Simulation summary

ordered CdS₀.₆Se₀.₄ (space group Imm2), (010) facet, film thickness 10.5 Å
functional: HSE06
valence band maximum below the vacuum level: 6.38 eV

ordered PbS₀.₆Te₀.₄ (space group R3̄m), (010) facet, film thickness 6.5 Å
functional: HSE06
valence band maximum below the vacuum level: 4.47 eV

ordered CuIn₀.₅Al₀.₅Te₂ (space group I4̄2m), (100) facet, film thickness 6.1 Å
functional: r²SCAN
valence band maximum below the vacuum level: 4.86 eV

SrNiF₆ (space group R3̄m), (112̄0) facet, film thickness 7.1 Å
functional: r²SCAN
valence band maximum below the vacuum level: 9.44 eV

Ga₂Al₂NP₃ (space group R3m), (112̄0) facet, film thickness 9.2 Å
functional: HISS
valence band maximum below the vacuum level: 6.04 eV

Sc₂CS (space group P6₃/mmc), (112̄0) facet, film thickness 6.8 Å
functional: PBEsol
valence band maximum below the vacuum level: 3.99 eV

Ba₃RuN₃ (space group P6₃/m), (0001) facet, film thickness 10.9 Å
functional: PBEsol
valence band maximum below the vacuum level: 2.37 eV

TiMo₂S₅Se, 2D form
functional: LDA
remark: doubtful
valence band maximum below the vacuum level: 6.19 eV

ordered ReSe₀.₅Te₁.₅ (space group P1̄), 2D form, 2-layer-thick film
functional: LDA
valence band maximum below the vacuum level: 4.94 eV

alpha-GaBr2 (space group Pnna), (001) surface, 5.0 Å film
functional: r²SCAN
valence band maximum below the vacuum level: 6.89 eV

In2GaAlSe6 (space group C2/c), (001) surface, 7.9 Å film
functional: PBEsol
valence band maximum below the vacuum level: 5.65 eV

MoReS₄ (space group Cm), 2D form, 2-layer-thick film
functional: r²SCAN+D3(BJ)
remark: doubtful
valence band maximum below the vacuum level: 4.84 eV

InNbO₃, neutral In-site vacancy (V_{In}) in a sheet, 30-atom supercell
functional: r²SCAN
remark: doubtful
valence band maximum below the vacuum level: 5.86 eV

CuV2F12, O substituting for F (site 6 of 6) in a sheet, 8.33% O
functional: PBEsol
remark: doubtful
valence band maximum below the vacuum level: 8.53 eV

Na₅InO₄ (space group Pmmn), (010) facet, film thickness 15.2 Å
functional: LDA
valence band maximum below the vacuum level: 3.96 eV

MoO₂Cl₂ (space group Cc), 2D form, 2-layer-thick film
functional: rVV10
valence band maximum below the vacuum level: 8.05 eV

MgCu₂Se₂ (space group R3̄m), (112̄0) facet, film thickness 3.9 Å
functional: PBEsol
valence band maximum below the vacuum level: 4.98 eV

CdHg2Zn2Se5 (space group R3m), (11-20) surface, 4.2 Å film
functional: r²SCAN
valence band maximum below the vacuum level: 5.86 eV

YGaN₂ (space group P3m1), (112̄0) facet, film thickness 7.0 Å
functional: rSCAN
valence band maximum below the vacuum level: 3.87 eV

hexagonal Be₃N₂, (101̄0) facet, film thickness 4.9 Å
functional: LDA
valence band maximum below the vacuum level: 5.02 eV

GaAl4Sb5 (space group I-4m2), (100) surface, 6.5 Å film
functional: HSE06
valence band maximum below the vacuum level: 5.25 eV

CoSb₂F₁₂ (space group P1̄), 2D form, 2-layer-thick film
functional: GAM
valence band maximum below the vacuum level: 7.94 eV

Bi5SbSe3Te6, sheet
functional: PBEsol
remark: doubtful
valence band maximum below the vacuum level: 5.43 eV

K₂NaRhF₆ (space group Fm3̄m), (110) facet, film thickness 8.9 Å
functional: HSE06
valence band maximum below the vacuum level: 6.68 eV